compound  symmetry  case  theory  remark  result
Ti  P6_3/mmc, No. 194  Ar in an interstitial position (Ar_i), ground-state configuration, Ar in 6-fold Ti coordination, gaseous Ar as reservoir  DFT (r2SCAN)  not checked against measurements  energy of solution ΔE_sol (ZPE not included) 6.12 eV; E_sol (with ZPE) 6.17 eV
Cu(hfac)2 adsorbed on Al/Cu-terminated η2-CuAl(001) (axes b < c < a)  -  hfac: hexafluoroacetylacetonate  detailed balance with unit sticking on rev-vdW-DF2  this method missed its lab check on binding energies  base-10 logarithm of the desorption rate constant in s⁻¹ at 200 °C -36.1; base-10 logarithm of the desorption rate constant in s⁻¹ at 300 °C -26.5; base-10 logarithm of the desorption rate constant in s⁻¹ at 400 °C -19.7
amorphous mixed oxide of indium, gallium and zinc in the atomic proportions 3:1:1  -  O atom (bonded to 3 In and 1 Zn; 2.63 Å from the defect) at an O vacancy holding two H (charge 0; as two H on metals; the missing O was bonded to 3 In and 1 Zn; nearest metals In at 2.1 Å, In at 2.1 Å, Zn at 2.3 Å, In at 2.5 Å and Zn at 2.9 Å)  DFT (r2SCAN)  not checked against measurements; a learned potential made the glass; with the core hole its sign may differ  O 1s binding energy shift without final-state effects, relative to the O average in the defect-free film 0.49 eV; O 1s binding energy shift in the initial-state approximation, relative to the same atom without the defect -0.03 eV
Si2CN4  Aea2  Ba on Si's site  DD-RSH-CAM  this charge state isn't settled  distance between Ba and its nearest neighbor N in the +2 charge state 2.58 angstrom; Δr(Ba) from the lattice site, q = +2 1.65 angstrom; distance between Ba and its nearest neighbor N in the +1 charge state 2.59 angstrom; Δr(Ba) from the lattice site, q = +1 1.54 angstrom; distance between Ba and its nearest neighbor N in the 0 charge state 2.66 angstrom; Δr(Ba) from the lattice site, q = 0 1.64 angstrom
wurtzite CdSe  -  Te incorporated on the Se sublattice (TeSe), each chemical potential set to the energy per atom of the pure element  r²SCAN+rVV10 with HSE06 band edges  not checked against measurements  formation energy (E_F = E_g/2) 0.52 eV; q minimizing the formation energy E_f(q) at E_F = E_g/2 above the VBM 0.00 e
wurtzite AlN  P6_3mc, No. 186  Zn-Zn pair (ZnAl–ZnAl), charge 0, spin 1, about Cs symmetry, nucleus: Al with 4 N at 1.87 to 1.90 Å, 1.87 Å from the atom with the most spin, mean of 2 alike  PBEsol on HSE06 geometries  not a gapped ground state in this method; sensitive to the k-mesh  aluminum-27 nuclear quadrupole coupling eQV_zz/h 3.93 MHz; site spin magnetisation (Voronoi-cell integration) 0.003 electrons
wurtzite ZnO  P63mc  interstitial N, charge 0, spin 1/2, about Cs symmetry, nucleus: O with 4 Zn at 1.95 to 1.98 Å, 2.99 Å from the atom with the most spin, mean of 2 alike  hybrid DFT (HSE06)  -  ¹⁷O principal hyperfine coupling constant (smallest in magnitude) -3.62 MHz; oxygen-17 hyperfine interaction tensor eigenvalue with the middle absolute value -3.77 MHz; ¹⁷O A-tensor eigenvalue of largest magnitude -7.91 MHz; A_iso^core(¹⁷O) 0.81 MHz
the reaction BH3* → BH2* + H* on Mo(110) precovered with 2.3 acac per nm²  -  1.75 nm² cell, acac: acetylacetonate  rev-vdW-DF2  this method missed its lab check on clean surfaces' barriers; the layer has a lower arrangement that the search missed; the barrier may be too high, as the path starts above the reactants' lowest state  transition-state energy relative to the adsorbed reactant 0.47 eV
clean Rh(111) surface  -  Mo atom (bonded to O and 4 Cl, and to Rh of the surface) of intact adsorbed MoOCl4, adsorption density 1.01 nm⁻²  r²SCAN ΔSCF on r²SCAN+rVV10 geometries  not checked against measurements; at best metastable, as a reacted form is lower; less sure for a transition metal in a compound  E_B(Mo 3d5/2) + φ(adsorbate-free surface) − E_B(Mo 3d5/2 of gaseous MoOCl4, site bonded to O and 4 Cl) -5.82 eV; initial-state part of the Mo 3d5/2 shift (relative to Mo bonded to O and 4 Cl in gaseous MoOCl4, after adding the adsorbate-free surface's work function) -2.66 eV; final-state (screening) part of the Mo 3d5/2 shift (relative to Mo bonded to O and 4 Cl in gaseous MoOCl4, after adding the adsorbate-free surface's work function) -3.16 eV
bond scission of adsorbed SiHC(CH3)(NCH3)2 that gives SiC(CH3)(NCH3)2* and H* on cobalt (0001)  -  -  rev-vdW-DF2  not checked against measurements  energy change of the surface reaction, each species adsorbed on its own -0.87 eV
amorphous ternary oxide containing indium and zinc in a mole ratio of 1 to 2  -  Zn atom (bonded to 4 O; 2.53 Å from the defect) at interstitial H (charge -1; as a hydroxyl; nearest metals In at 2.4 Å, Zn at 2.5 Å, Zn at 2.5 Å, In at 2.6 Å and Zn at 3.4 Å)  DFT (r2SCAN)  such values missed their lab check; a learned potential made the glass; it may ionize in a larger cell; metals trap two of the electrons, and in HSE06 such forms are almost never as stable as charge +1  C_Q(⁶⁷Zn) 21.2 MHz; quadrupolar asymmetry parameter η_Q 0.12
diamond-cubic Ge  Fd-3m  As on Ge's site next to a vacancy of Ge, net spin 0 μB at charge -1 and 1 μB at charge -2  hybrid DFT (HSE06)  the spin is unsure; depends on the cell's size; from an extrapolated curve; such barriers missed their lab check, and real ones can be far lower  ΔE_b for electron capture, q = -1 (classical, from potential energy curves along the configuration coordinate) 0.21 eV
Nb(CH3O)F4 + CH3OH → Nb(CH3O)2F3 + HF protolysis transition state in the gas phase  -  on the singlet potential energy surface  ωB97X-D3(BJ)  -  breaking niobium–fluorine bond distance 2.25 angstrom; MBO(Nb–F) for the breaking bond 0.38; breaking hydrogen–oxygen bond distance 1.33 angstrom; MBO(H–O) for the breaking bond 0.32; length of the developing niobium–oxygen bond 2.03 angstrom; Mayer bond order (MBO) of the Nb–O bond being formed 0.68
loss of one F atom from adsorbed SiHF3 to the surface, forming SiHF2* and F*, on Si-terminated Mo5Si3(110)  -  -  harmonic transition-state theory on RPBE//rev-vdW-DF2  the reactant is unbound in this method, so this means little  log10(k_f/s⁻¹) at 200 °C -0.4; log10(k_f/s⁻¹) at 300 °C 1.6; log10(k_f/s⁻¹) at 400 °C 3.1
bare Al(111) surface  -  ordered monolayer of the amine C8H19N (R-NH2 → RNH2*, R = octyl), grafting density 4.15 molecules/nm², 2 per simulation cell  optB88-vdW on rev-vdW-DF2 geometries  this kind of calculation missed its lab check; such changes were mostly too negative; noisy by about 0.05 eV; a thicker slab binds a little more weakly; its size may be too small, as electrons may leak into the layer  ΔWF upon coating -2.48 eV
gaseous Zn(nBu)  -  name: butylzinc  G0W0@ωB97X-D3(BJ)//ωB97X-D3(BJ)  not checked against measurements  binding energy of occupied level 13 counted down from the HOMO, degenerate levels counted once 20.8 eV; binding energy of occupied level 14 counted down from the HOMO, degenerate levels counted once 22.9 eV; binding energy of occupied level 15 counted down from the HOMO, degenerate levels counted once 25.1 eV